Relaxed structures from a DFT study of Al on In's site next to Zr on In's site in In2O3 (Ia-3); on the In site with 6 O at 2.18 Å and the In site with 6 O at 2.13 to 2.23 Å

They can include metastable forms, forms that only their symmetry keeps from distorting, and reference structures, such as a clean host or a free molecule. Many lattices were held, and may come from another functional. Learned potentials proposed many of the starting structures, and made any amorphous part.

A supercell with the defect (1 Al, 62 In, 96 O and 1 Zr atoms, charge +1), relaxed in r2SCAN:
160
Lattice="0 -10.157 -10.157 0 -10.157 10.157 -10.157 0 10.157" pbc="T T T"
In -2.148 -10.171 -7.658
O -0.962 -11.578 -6.486
O -1.419 -8.817 -6.088
In -2.54 -12.355 -5.097
O -1.429 -13.894 -4.123
O -3.653 -8.818 -4.116
O -4.111 -11.586 -3.743
O -1.346 -11.126 -3.684
O -0.97 -6.51 -3.742
In -0.004 -12.699 -2.887
In -2.205 -5.099 -2.563
In -2.199 -15.247 -2.54
In -2.882 -10.158 -2.545
In -5.091 -12.695 -2.199
In -0.03 -17.826 -2.146
O -3.739 -14.268 -1.424
O -0.969 -13.829 -1.351
O -6.459 -11.114 -1.429
O -1.341 -9.181 -1.429
O -4.107 -8.732 -1.342
O -1.027 -3.61 -1.288
O -1.428 -16.619 -0.959
O -3.673 -11.498 -0.972
O -1.423 -6.395 -0.967
In -5.076 -15.234 0
In -0.002 -15.241 -0.003
In -2.543 -13.039 -0.004
In -7.668 -12.302 -0.037
In -5.085 -10.156 -0.001
In 0.001 -10.155 0
In -2.539 -7.955 -0.002
Zr -2.508 -2.856 -0.01
O -1.338 -1.311 0.755
O -3.637 -16.6 0.968
O -1.427 -11.495 0.963
O -6.493 -8.807 0.961
O -3.647 -6.386 0.967
O -0.821 -19.051 1.265
O -4.115 -13.81 1.342
O -6.098 -11.577 1.337
O -8.916 -10.982 1.287
O -0.966 -8.724 1.339
O -4.023 -3.576 1.272
O -1.342 -14.265 1.415
O -3.736 -9.177 1.422
O -6.42 -6.042 1.42
O -1.356 -4.044 1.417
In -0.002 -12.697 2.197
In -5.082 -7.614 2.2
In -2.878 -15.236 2.536
In -2.199 -10.155 2.54
In -7.31 -10.147 2.507
In -2.865 -5.086 2.552
In -10.145 -7.65 2.848
In -5.09 -12.688 2.874
In -5.076 -2.529 2.881
O -1.332 -16.215 3.643
O -6.411 -4.098 3.64
O -3.716 -0.968 3.636
O -4.106 -16.657 3.738
O -6.417 -14.264 3.654
O -9.186 -13.8 3.718
O -0.97 -11.582 3.737
O -3.742 -11.125 3.66
O -8.81 -9.199 3.663
O -6.053 -8.734 3.731
O -4.102 -6.503 3.734
O -1.33 -6.044 3.652
O -3.652 -13.892 4.112
O -6.516 -11.49 4.097
O -1.418 -8.814 4.109
O -8.732 -6.426 4.105
O -3.656 -3.739 4.073
In -2.536 -17.441 5.062
In -10.153 -15.24 5.084
In -5.08 -15.237 5.075
In -7.619 -13.036 5.074
In -2.543 -12.356 5.081
In -10.156 -10.155 5.071
In -5.081 -10.155 5.078
In -7.613 -7.959 5.078
In -2.534 -7.279 5.085
In -10.153 -5.08 5.079
In -5.084 -5.082 5.072
In -7.623 -2.871 5.089
In -5.079 0 5.08
O -6.502 -16.578 6.047
O -8.74 -11.501 6.044
O -1.42 -13.889 6.084
O -3.643 -8.82 6.058
O -6.503 -6.419 6.052
O -6.056 -13.819 6.42
O -9.188 -8.735 6.419
O -0.969 -6.518 6.439
O -6.05 -3.654 6.411
O -6.438 -19.349 6.518
O -3.745 -16.211 6.503
O -8.817 -14.271 6.503
O -4.102 -11.571 6.456
O -1.351 -11.12 6.489
O -6.414 -9.189 6.508
O -3.74 -6.046 6.496
O -8.832 -4.092 6.531
In -5.085 -17.784 7.273
In -0.007 -12.659 7.301
In -5.068 -7.621 7.28
In -7.288 -15.255 7.617
In -7.96 -10.158 7.615
In -2.848 -10.151 7.636
In -7.273 -5.073 7.619
In -5.104 -12.697 7.945
In -10.151 -7.619 7.958
O -8.819 -16.248 8.736
O -3.7 -14.228 8.745
O -6.408 -11.126 8.739
O -8.819 -6.039 8.739
O -6.059 -16.674 8.819
O -9.185 -11.581 8.811
O -4.071 -8.753 8.816
O -6.042 -6.505 8.817
O -1.266 -9.345 8.861
O -9.345 -1.303 8.888
O -6.489 -13.899 9.19
O -3.629 -11.531 9.247
O -8.726 -8.811 9.191
O -6.52 -3.719 9.187
O -8.866 -19.056 9.339
In -5.089 -15.249 10.146
In -7.653 -17.466 10.166
In -7.619 -12.355 10.161
In -5.082 -10.144 10.158
In -2.487 -8.016 10.185
In -7.609 -7.273 10.158
In -10.143 -5.087 10.168
O -8.735 -13.894 11.123
O -6.486 -8.812 11.13
O -8.742 -3.704 11.109
O -9.198 -16.651 11.503
O -6.038 -11.583 11.497
O -9.186 -6.487 11.507
O -8.81 -11.121 11.582
O -3.699 -9.205 11.58
O -6.419 -6.044 11.579
In -10.097 -2.484 12.314
In -5.065 -7.616 12.355
In -7.961 -15.234 12.7
In -7.273 -10.155 12.703
In -7.954 -5.073 12.702
In -10.15 -7.621 13.044
O -8.81 -9.189 13.83
O -9.185 -13.807 13.904
O -6.04 -8.733 13.894
O -6.502 -11.495 14.27
O -8.731 -6.421 14.271
In -10.155 -10.158 15.238
In -7.618 -7.963 15.249
O -8.734 -11.491 16.241
O -9.2 -8.73 16.614
In -8.013 -10.127 17.822
Al -10.15 -10.149 20.299
